Calculated properties

| crystal | space group | system | theory | remark | result |
|---|---|---|---|---|---|
| ZrIn2 | I41/amd | (001) surface, 20.3 Å film | HSE | - | electron work function 3.82 eV |
| monoclinic ordered In₀.₁₂₅Ga₀.₈₇₅P₀.₈₇₅As₀.₁₂₅ | Cm, monoclinic | neutral As self-interstitial, vs. pure elements, 32 atoms/cell | r²SCAN+rVV10 | doubtful: it includes the strain energy of another functional's geometry | E_form 3.91 eV |
| ScPtPdNi | Pmmm | Au substituting for Pd, 1 in 8 | GGA-PBEsol | - | D(E) averaged from about 0.4 eV below to about 0.4 eV above EF 0.839 states/eV per atom; spin polarization around the Fermi energy -13.47 %; net magnetic moment of the simulation cell (spin only) 1.897 μB; largest local spin magnetic moment μ_spin 0.202 μB |
| tetragonal Sc₃Pt₂In intermetallic | P4/mmm, tetragonal | - | PET-OMat-S (machine-learned potential) | - | bulk modulus B 100 GPa |